PbGeBr₆ (P312, #149) was studied in PBE+D3(BJ), where its directional harmonic mean hole mass ⟨1/m_h*⟩⁻¹ equals 2.301 m_e. Within PET-OMat-S+D3(BJ) (machine-learned potential), AlB₂N₂P (Cm, #8) (+0.5% biaxial strain parallel to (001)) is found to have a volume per atom of 11.2 Å³/atom. V₄W₄SnSi₃ (P-43m, #215) (at the lattice parameters of V₄Co₄SnSi₃) was studied in PBE, where its average nearest-neighbor distance equals 2.350 Å and its mean W-site bond distance (CN = 8) equals 2.392 Å. Li₂ScSbS₄ (C2/m, #12) was studied in r2SCAN, where its enthalpy of formation equals -1.39 eV atom⁻¹.